Calculated properties

reaction Ta((CH3)3CN)(N(CH3)2)3(NH3)* → Ta((CH3)3CN)(N(CH3)2)3(NH2)* + H* on N-terminated ε-TaN(10-11) | rev-vdW-DF2 (remark: further bonds break past the saddle) | d(N–H) at the transition state for the bond being cleaved: 1.46 angstrom | imaginary frequency of the transition state (magnitude, rigid slab): 1138 cm^-1 | net charge on the adsorbate at the saddle point (Bader partitioning): -0.65 e | zero-point energy correction to the forward activation energy: -0.19 eV